First-principles data

formula & symmetry & case & observed & theory & remark & result \\
\hline
ordered Ga0.5Al0.5N & #160 & at a pressure of 4 GPa & - & DD-r2SCANH & - & theoretical band gap 4.8 eV \\
BaPRb & #194 & - & - & PBEsol & - & elastic constant C13 15.66 GPa; elastic constant C33 45.95 GPa; elastic constant C44 25.72 GPa; Poisson's ratio (Hill average) 0.234; longitudinal speed of sound in a polycrystal 3.557 km/s; transverse speed of sound in a polycrystal 2.096 km/s \\
CMo2 & #164 & under biaxial strain of +1.5% in the (10-10) plane & - & PBEsol+DMFT & - & largest lasting moment of a d shell in the paramagnet 0.075 μB; largest instantaneous moment of a d shell 1.751 μB; mass enhancement of the quasiparticles 1.109 \\
HfV4 & C2/m & - & - & r2SCAN & doubtful: it relaxed to a cell whose proportions differ from the given one's by over 8% & bulk modulus 154 GPa \\
CsO4TaTl2 & #8 & - & - & r2SCAN & - & hole mass (harmonic mean over directions) 1.436 m_e \\
AlGeTa & #129 & at the lattice parameters of MgTaGe & - & HISS & - & density of states within about 0.2 eV of the Fermi level 0.378 states/eV per atom \\
MgSnTe2 & #166 & at a pressure of 2 GPa & - & SOGGA & - & density of states within about 0.2 eV of the Fermi level 0.044 states/eV per atom \\
MgCdGe2As4 & I-4 & - & - & PBE0 & - & volume 25 Å³/atom \\
Ba2LaO6Ta & #148 & under biaxial strain of -3% in the (0001) plane & - & r2SCAN & - & lowest optical phonon at the zone centre (negative if imaginary) -70.58 cm⁻¹; mean electronic relative permittivity 4.312; long-wavelength refractive index (mean over directions) 2.077; birefringence (extraordinary less ordinary index) -0.017 \\
ordered Mg0.4Zn0.6O & #139 & - & Mg0.4Zn0.6O (alloy, wurtzite, P63mc): optical gap = 4.35 eV (film, 298 K, approximate, excitonic absorption edge, barrier layers, optical transmittance) & DD-r2SCANH & - & theoretical smallest direct gap 5.504 eV \\
Ba2Al4Si3Sn & P-4m2 & - & - & PET-MAD-S 1.6 (machine-learned potential) & without LO-TO splitting & highest zone-center phonon frequency 314 cm-1 \\
Ag2CaCl4 & #12 & - & - & AM05 & - & mean electronic relative permittivity 3.494; long-wavelength refractive index (mean over directions) 1.869 \\
As5In8PSb2 & #160 & - & - & r2SCAN & - & volume 30 Å³/atom \\
HfPdRhSn & #216 & - & - & HSE06 & - & formation energy -0.9 eV/atom \\
CsSnF2Br & Cm & - & - & PBEsol+D3(BJ) & - & formation energy -2.2 eV/atom \\
Au4LiNi & #123 & - & - & SevenNet-l3i5 (machine-learned potential) & - & elastic constant C44 18.60 GPa; Poisson's ratio (Hill average) 0.427; longitudinal speed of sound in a polycrystal 2.951 km/s; transverse speed of sound in a polycrystal 1.053 km/s; elastic Debye temperature 140.6 K \\
Al3PSb2 & I-4m2 & -3% biaxial strain in the (001) plane & - & PET-OMAD-S (machine-learned potential) & - & energy relative to the unstrained cell 13.01 meV/atom; mean in-plane stress, positive in tension -2.729 GPa \\
InIr4Y & #216 & - & - & r2SCAN & - & density of states within about 0.2 eV of the Fermi level 0.982 states/eV per atom; Drude plasma energy (mean over directions) 3.456 eV; resistivity times mean free path, ρλ (mean over directions) 11.80 10⁻¹⁶ Ω m² \\
AcN4VZn2 & #121 & +1% axial strain in the [001] direction & - & HSE06 & - & theoretical smallest direct gap 2.772 eV \\
Al3Ir2La & #191 & - & - & r2SCAN & - & volume 18 Å³/atom \\
Ba4BiBrTe2 & #139 & - & - & B1WC & - & theoretical band gap 1.1 eV \\
CsMgNaO2 & #15 & - & - & r2SCAN+D3(BJ)-ATM & - & hole mass (harmonic mean over directions) 3.084 m_e; highest zone-centre vibration of the computed cell 554.4 cm⁻¹ \\
Ag5Sn2 & #123 & - & - & HSE06 & doubtful: it includes the strain energy of another functional's geometry & formation energy 0.1 eV/atom \\
Cd4PbSe5 & #82 & - & - & PBEsol & - & elastic constant C33 57.47 GPa; elastic constant C44 9.61 GPa; Poisson's ratio (Hill average) 0.416; longitudinal speed of sound in a polycrystal 3.170 km/s; transverse speed of sound in a polycrystal 1.203 km/s; elastic Debye temperature 130.7 K \\